## an α-In2Se3-type monolayer of AlGaSe2Te (Se-Al-Te-Ga-Se from the bottom), the polar form is the one with its fourfold metal below, in a form with sixfold metals and the middle anion off-centre, on the polar form's lattice
DFT-LDA results
remark: not checked against measurements; rough, as the gap is nearly or fully closed; the gap closes away from the polar form, so it's sensitive to the k-mesh; the polar form is unstable
ΔE relative to the polar phase: -233.36 meV per 5-atom cell

## product complex for the gas-phase ligand-exchange reaction RuOF4 + Zn(C2H5)2 → RuO(C2H5)F3 + Zn(C2H5)F, singlet state
ωB97X-D3(BJ) results
distance between the Ru and F atoms whose bond is broken in the reaction: 2.06 Å
MBO of the Ru–F bond that breaks in the reaction: 0.48
distance between the Zn and C atoms whose bond is broken in the reaction: 4.17 Å
MBO of the Zn–C bond that breaks in the reaction: 0.00
Ru–C distance (bond formed in the reaction): 2.09 Å
Mayer bond order of the new Ru–C bond made by the reaction: 0.92

## amorphous In-Ga oxide (In:Ga = 1:2), O atom (bonded to 2 In and 1 Ga; 2.76 Å from the defect) at interstitial H (charge -1; as H on metal; nearest metals In at 1.8 Å, Ga at 1.9 Å, Ga at 2.6 Å, In at 2.7 Å and Ga at 3.2 Å)
r2SCAN meta-GGA results
remark: such values missed their lab check; a learned potential made the glass; usually not the lowest form at this charge
¹⁷O C_Q: 6.70 MHz
asymmetry parameter η of the electric field gradient tensor: 0.25

## titanium aluminum carbide Ti2AlC (P6_3/mmc), additional atom of niobium, having replaced one Ti by kick-out, that Ti pushed off its site
r2SCAN meta-GGA results
μ(Nb): 0 Bohr magnetons
defect relaxation volume: 13.4 Å3
shortest niobium-carbon distance: 2.16 Å

## initially bare α-quartz SiO2(0001), closed by siloxane bridges, after replacing 4.9 O per nm² by S, reaction O(surface) + H2S(g) → S(surface) + H2O(g), 1.44 nm² cell
RPBE//r²SCAN+rVV10 results
remark: not checked against measurements
coverage-averaged reaction energy, 0 → this coverage: 1.00 eV
average reaction energy from 3.5 per nm² to this coverage: 1.14 eV

## a single Ti adatom on Rh(111) under 3% of biaxial tension
GGA-PBEsol results
shortest distance to an Rh atom at the most stable adsorption site: 2.28 Å
height above the topmost atom of the clean surface at the most stable adsorption site: 1.57 Å
Bader charge q in the most favorable site: 1.14 e
absolute value of the Hirshfeld-projected spin moment on the adatom, most stable site: 0.00 Bohr magnetons
relative energy of the hcp site with respect to the fcc site: -0.267 eV

## MoSi2 (moly disilicide) (I4/mmm), P diffusing interstitially, phosphorus substitutes for and ejects a lattice silicon atom during migration, within the (001) plane, where diffusion is slowest
r²SCAN + harmonic transition-state theory results
remark: not checked against measurements; most of the impurity would be trapped at vacancies, so a measured diffusivity would be lower
log₁₀ D (D in m²/s) at 100 °C: -25.6
log₁₀ D (D in m²/s) at 400 °C: -17.2
log₁₀ D (D in m²/s) at 800 °C: -13.3
apparent activation energy of the diffusion coefficient at 400 °C: 1.40 eV
common logarithm of the diffusion frequency factor D₀ in m²/s at 400 °C: -6.7

## a 2-atom Bi cluster on monolayer 1T-PtSe2, unreacted with the surface
r²SCAN+rVV10 results
remark: this method missed its lab check
energy change on going from the flat-lying to the heaped or upright form: 0.25 eV

## parallel bilayer of GaSe-type AlS on HfS2 in AbC CaaC stacking, stacking order: bottom → top, anions: uppercase, in-plane lattices: strained to match
optB86b-vdW results
remark: not checked against measurements
energy relative to AbC AbbA stacking: 68.44 meV per unit cell
vertical distance between the nearest atomic planes of adjacent layers: 3.595 Å
dipole potential step (upper vacuum relative to lower vacuum): 128.4 mV

## Si–Si bond breaking by F⁻ attack on SiH(SiH3)2-SiH3 in water (cluster model for Si), 2 additional explicit water molecules, 1 M etchant, associative mechanism
PBE0-D3(BJ)/SMD//B3LYP-D4 results
remark: this method missed its lab check
Gibbs energy of activation at 25 °C taken as the largest increase from the reactants or any preceding minimum: 108.6 kJ mol⁻¹
log10(k_Eyring/s⁻¹) per bond at 25 °C with 1 mol/L etchant: -6.2

## MgO (magnesium monoxide) (Fm-3m), vacancy–Al defect pair (Va_{Mg}–Al_{Mg}), charge 0, spin 1/2, about Cs symmetry, nucleus: Mg with 6 O at 2.00 to 2.22 Å, 2.22 Å from the atom with the most spin
PBEsol on HSE06 geometries results
remark: HSE06, which gave the structure, may spread the hole too far; its structure isn't quite that of the measured centre
²⁵Mg nuclear quadrupole coupling constant: 2.17 MHz
∫(ρ↑ − ρ↓) dV over the atom's Voronoi cell: 0.006 electrons

## Mg substituting for In close to the interface between amorphous Al2O3 and bixbyite In2O3(001), in bixbyite In2O3, 3.8 Å from interface 1
HSE06 hybrid DFT results
remark: one site in one model; a metastable level; involves a charge at which the stack's own anions bond to each other; this method missed its lab check
ε(+1/0) relative to the valence band maximum of bixbyite In2O3: 1.28 eV

## the reaction Si3H8* → SiH3SiH2SiH2* + H* on Si-terminated NbSi2(10-12) precovered with 3.9 N(CH3)2 per nm², 1.53 nm² cell
harmonic transition-state theory on rev-vdW-DF2 results
remark: this method missed its lab check on clean surfaces' barriers; the surface itself rearranges; the layer rearranges into a higher form than its reference, and a lower one may exist; any barrier to entering the layer is left out
log₁₀ of the reaction probability per gas-surface collision at 300 °C, without blocking by the layer: -2.6

## the reaction 5 Ti(N(CH3)2)4(g) + 9 SiH2Cl2(g) → Ti5Si3(s) + 6 SiHCl3(g) + 20 CH3NCH2(g) + 16 H2(g)
ωB97M-V with measured sublimation enthalpies and rev-vdW-DF2's formation energy of the solid results
remark: this method missed its lab check
reaction enthalpy ΔH at T = 298 K: 19.76 eV

## a free-standing (111) film of 5 cation layers cut from monoclinic (P21/c) HfO2, with 1 × (3 O replaced by 2 N) on each face per 49 Å² cell
r²SCAN+rVV10 results
remark: not checked against measurements
mean cation–O bond length for 4-coordinate O at the surface: 2.21 Å
average Bader charge on surface O atoms bonded to 4 cations: -1.36 e

## Si dangling bond (backed by two C and one N) with added SH near the interface of nitrided SiO2 on 4H-SiC(11-20), depth 0.7 Å in 4H-SiC, interface 1
r2SCAN meta-GGA results
remark: one site in one model; shallow levels aren't counted; a lower structure may be missing; its depth differs with its charge
thermodynamically stable charge state over the entire 4H-SiC band gap: 0.00 e